Computed values

According to hybrid DFT (HSE06), the CaMg3Sr2 (1 1 0) surface (P4/mmm) (5.7 Å thick) has a calculated band gap of 0.00 eV.
At the DFT-PBEsol level, a (100)-oriented film of MoTa7 (film thickness ~9 Å, {110}-oriented with respect to the parent cubic axes, Mn in place of the outermost Mo) shows a work function of 4.71 eV.
According to HSE06+D3, Bi2Te3 (bismuth telluride) (Pnma) has a density of 7.643 g/cm³, a mean distance to the nearest neighbour of 2.956 Å, a lattice constant a of 13.10 Å, a lattice constant b of 4.333 Å, a lattice constant c of 12.26 Å and a mean distance from Te to its 3 nearest neighbours of 3.096 Å. When Bi2Te3 (tetradymite, R-3m) is measured, the density is 7.7 g/cm³.
According to HSEsol, Hf2Rh2In (P4/mbm) (remark: doubtful) has a density of states within about 0.2 eV of the Fermi level of 0.489 states/eV per atom.
According to DD-RSH-CAM, a Ba atom occupying a K lattice site in perovskite potassium vanadium trifluoride (1 in every 8 substituted) (remark: not the ground state; doubtful: the moment doesn't fit the electron count, so bands are partly filled on this k-mesh) has a calculated widest gap near the Fermi level of 5.152 eV, a calculated gap between filled and empty levels of 0.000 eV, a net spin moment of the cell of 24.75 μB and a largest spin moment on one atom of 2.500 μB.
According to DFT-PBEsol, the neutral Nb vacancy (next to 12 Mn and 4 Nb) in Mn8Nb3Si (P3m1) (36-atom simulation cell) has a density of states within about 0.4 eV of the Fermi level of 1.196 states/eV per atom, a net spin moment of the cell of 0.000 μB and a largest spin moment on one atom of 0.000 μB.
According to r2SCAN+SOC, the (001) surface of HfVGe (P4/nmm) (14.4 Å film) has a density of states within about 0.2 eV of the Fermi level of 0.906 states/eV per atom.
At the HSEsol level, the neutral Ni vacancy (site 1 of 2) in AgFNiO4S (P-1) (32-atom simulation cell) shows a calculated widest gap near the Fermi level of 3.548 eV, a calculated gap between filled and empty levels of 0.163 eV, a net spin moment of the cell of 4 μB and a largest spin moment on one atom of 1.783 μB.
According to hybrid DFT (HSE06), the neutral Bi vacancy (6-fold site) in graţianite (Bi2MnS4) (28-atom simulation cell) (remark: not the ground state) has a calculated widest gap near the Fermi level of 0.650 eV, a calculated gap between filled and empty levels of 0.117 eV, a net spin moment of the cell of 17 μB and a largest spin moment on one atom of 4.517 μB.
According to DFT-PBEsol, a neutral Fe-on-Ti antisite in B2FeRh5Ti2 (P4/mbm) (pure-element reservoirs, 40-atom supercell) has a defect formation energy of 2.16 eV.
At the LAK level, rhombohedral AlBiO3 (R3c) shows a calculated widest gap near the Fermi level of 3.823 eV and a calculated gap between filled and empty levels of 3.823 eV.
According to PBEsol+DMFT, ZrVPt6 (P4/mmm) has a largest lasting moment of a d shell in the paramagnet of 1.553 μB and a largest instantaneous moment of a d shell of 2.289 μB.
According to EAM (force field), Cu5Ni6W (Cmmm) (remark: doubtful: it relaxed to a cell whose proportions differ from the given one's by over 8%) has a shear modulus (Hill average) of 60.42 GPa, a Young's modulus (Hill average) of 160.4 GPa, a highest zone-centre vibration of the computed cell of 300.4 cm⁻¹, a Poisson's ratio (Hill average) of 0.327, a longitudinal speed of sound in a polycrystal of 4.792 km/s and a transverse speed of sound in a polycrystal of 2.429 km/s.
At the HISS+SOC level, the Al5Ga (11-20) surface (P-6m2) (7.1 Å thick) (remark: doubtful) shows a density of states within about 0.2 eV of the Fermi level of 0.440 states/eV per atom.
At the hybrid DFT (HSE06) level, PtSe (P42/m) shows a calculated widest gap near the Fermi level of 0.929 eV and a calculated gap between filled and empty levels of 0.929 eV.
According to DFT (r2SCAN), a Re atom occupying a vanadium lattice site in α-vanadium(V) oxide (1 in every 8 substituted) has a calculated gap between filled and empty levels of 0.028 eV.
According to hybrid DFT (HSE06), a neutral Al-on-Pd antisite in AlHfNiPd (P-6m2) (pure-element reservoirs, 32-atom supercell) (remark: doubtful: it includes the strain energy of another functional's geometry) has a defect formation energy of 0.91 eV.
At the hybrid DFT (HSE06) level, the neutral Ti vacancy in S8SnTi2W (C2/m) (36-atom simulation cell) shows a density of states within about 0.4 eV of the Fermi level of 0.201 states/eV per atom.
At the MS1 level, O3Sr (Aea2) shows a mean electron mass of 1.41 m_e.
At the DFT (r2SCAN) level, the Au2Zn3 (10-10) surface (P-3m1) (11.1 Å thick) shows a surface energy of 1.18 J/m2.
According to hybrid DFT (HSE06), a Ni atom occupying an Au lattice site in AcAsAuH (P3m1) (1 in every 8 substituted) (remark: doubtful: it includes the strain energy of another functional's geometry) has a substitution energy of -0.40 eV.
At the r2SCAN+rVV10 level, the I6MnSbTl (11-20) surface (P312) (15.0 Å thick) shows a largest spin moment on one atom of 4.619 μB.
At the PET-MAD-S 1.6 (machine-learned potential) level, Ca4Se5Y (I4/mmm) shows a lowest optical phonon at the zone centre (negative if imaginary) of 50.48 cm⁻¹.
According to DFT (r2SCAN), the neutral Tc vacancy (6-fold site) in P3Tc2 (C2/m) (30-atom simulation cell, P-rich chemical potentials) has a defect formation energy of 1.79 eV.
According to MACE-MPA-0 (machine-learned potential), the neutral As vacancy (site 1 of 4) in AlAs4Ga6Sb3 (Cm) (pure-element reservoirs, 42-atom supercell) has a defect formation energy of 2.08 eV.
At the r2SCAN+SOC level, a Si atom occupying a Ga lattice site in As2GaIn3N2 (Amm2) (1 in every 4 substituted) shows a density of states within about 0.4 eV of the Fermi level of 0.096 states/eV per atom.
At the HSE03 level, a Sn atom occupying a Si lattice site in chalcopyrite-type zinc silicon phosphide (dopant: Sn, 25%) shows a calculated widest gap near the Fermi level of 1.846 eV and a calculated gap between filled and empty levels of 1.846 eV. As measured, undoped ZnSiP2 (chalcopyrite, I-42d) has a band gap of 2.07 eV (pseudodirect).
At the TPSS level, LaScVAsO8 (I-4m2) shows an energy of formation of -2.60 eV/atom.
At the hybrid DFT (HSE06) level, Zn substituting for Ga in YPt4GaAl2 (R-3m) (1 in 4) shows a substitution energy of 0.20 eV.
At the DFT (r2SCAN) level, a neutral Mg-on-In antisite (next to 3 Ca and 6 Mg) in CaMgIn (P31m) (27-atom cell, from the pure elements) shows a defect formation energy of 1.18 eV.
At the r2SCAN+D3(BJ) level, AgO3Se (P21/m) shows a lattice constant a of 3.566 Å, a lattice constant b of 5.347 Å, a lattice constant c of 7.366 Å, a density of 5.593 g/cm³, a mean distance to the nearest neighbour of 1.800 Å and a β of the conventional cell of 96.91 °.
At the DFT-PBEsol level, CoGa2Zr (Cmcm) shows an elastic Debye temperature of 412.2 K.